Calculated properties

Compound; System; Functional; Remark; Result
clean m-HfO2(001); "surface Hf atom (bonded to 5 O, and to N of the adsorbate; 0.9 Å below the adsorbate-free surface's top heavy atom) beside intact adsorbed N2, coverage 0.95 per nm²"; r2SCAN ΔSCF on r2SCAN+rVV10 geometries; "its lab check passed, but had no case like this; the surface is metastable, as it has a lower form; its calibration, in a metal, may not carry over; less sure for a transition metal in a compound"; core-level Hf 4f7/2 binding energy (from the vacuum level of the adsorbate-free surface, calibrated to one measured line) 22.23 eV
H3O⁺-mediated Si–O bond hydrolysis in Si(OSiH3)(OH)2–OSiH3 (SiO2 cluster model) in aqueous solution; 6 further explicit waters, etchant at 1 mol/L, associative path; ωB97M-V/C-PCM//B3LYP-D4; "this method missed its lab check; in ωB97M-V/SMD it lies below a neighboring minimum, so is no barrier from that side; probably too high, as the hydronium must stay beside the bond"; "Gibbs energy of the first transition state relative to the separated reactants (Si-O forms, 25 °C) 80.1 kJ/mol; Gibbs energy of the third transition state relative to the separated reactants (Si-O breaks and H transfer, 25 °C) 81.9 kJ/mol"
gas-phase insertion Pt(CH3)3Cp + SiHCl → Pt(SiHClCH3)(CH3)2Cp; -; ωB97X-D3(BJ); -; "activation entropy at 298 K and 1 bar (from separated reactants, singlet path) -202.1 J/(mol K); zero-point contribution to the activation enthalpy (from separated reactants, singlet path) 9.6 kJ/mol"
ordered In0.5Ga0.5As; As primary knock-on atom (PKA), CuAu-ordered zinc blende structure, bonded to 2 Ga and 2 In, 144-atom cell at 0 K, kicked along [1 -0.03 0.14], 47° from pointing at a bonded neighbour, on a line that passes 1.8 Å from the Ga atom 4.5 Å ahead, one trajectory after a recoil of 11.9 eV; HSE06 on r2SCAN geometries; not checked against measurements; potential energy over the perfect crystal's (at the trajectory's highest frame) 9.74 eV